Computed values

* CuIn2AsS2(100) [I-4m2, #119], 4.1 Å film: HSE12 valence band maximum below the vacuum level 5.89 eV
* ordered PbS0.5Se0.25Te0.25(10-10) [R-3m, #166], 5.0 Å film: r2SCAN+rVV10 valence band maximum below the vacuum level 4.99 eV
* ordered Sn0.5Ge0.5Te(100) [Fdd2, #43], 19.4 Å film: LDA valence band maximum below the vacuum level 4.74 eV
* ordered Cd0.5Zn0.5S0.5Se0.5(100) [Pmn21, #31], 14.2 Å film: PBEsol+D3 valence band maximum below the vacuum level 5.78 eV
* AgCuSnTe3(010) [P21/m, #11], 6.4 Å film: r²SCAN valence band maximum below the vacuum level 5.00 eV
* Na3ScBr6 [P-31c], (0001) surface, 12.9 Å film: HSE12 valence band maximum below the vacuum level 8.68 eV
* Ba2CdB2O6, (100) film, about 8 Å thick, with Ca for the outermost Ba: PBEsol valence band maximum below the vacuum level 5.38 eV
* calcium peroxide(010) [Pna21, #33], 5.4 Å film: HSE06 valence band maximum below the vacuum level 4.01 eV